Simulation summary

Within harmonic transition-state theory on RPBE//rev-vdW-DF2, MoO$_2$Cl$_2$* + BH$_2$* → MoO$_2$Cl* + BH$_2$Cl* on Mo(110) (remark: no saddle was found on the path) is found to have a log10 of the forward rate coefficient in s⁻¹ per surface site at 200 °C, for unit coverages of the reactants of 2.2, a log10 of the forward rate coefficient in s⁻¹ per surface site at 300 °C, for unit coverages of the reactants of 4.1, a log10 of the forward rate coefficient in s⁻¹ per surface site at 400 °C, for unit coverages of the reactants of 5.4 and a base-10 logarithm of the per-site reverse rate constant in s⁻¹ at 300 °C and unit coverages of 7.9.